Simulation summary

Crystal; Space group; Case; Functional; Remark; Mean outward shift of the defect site's first shell of neighbours [Å]; Largest shift of a host atom [Å]
cubic TiRhCu4; F-43m; neutral V_Ti, calculated in a cell of 24 atoms; r²SCAN; -; 0.016; 0.113
tetragonal YScRhPt; P4mm; neutral Pt_Rh, calculated in a cell of 32 atoms; r²SCAN; -; 0.015; 0.037
FeSO4; Pmn21; neutral O vacancy (site 2 of 3), 24-atom cell; HSE; not the ground state; -0.211; 0.359
Ca2Pt3Sb; R-3m; neutral Ca-on-Sb antisite, 24-atom cell; r²SCAN; -; 0.030; 0.056